We ran revPBE on the (110) surface of iridium (5.5 Å thick film) (remark: doubtful: it includes the strain energy of another functional's geometry) and found that its surface energy γ is 2.7 J/m^2.

We ran PBEsol+D3 on the (010) surface of HgZn$_5$Te$_6$ (Cm, #8) (6.5 Å thick film) (remark: doubtful: it includes the strain energy of another functional's geometry) and found that its surface energy γ is 0.5 J/m^2.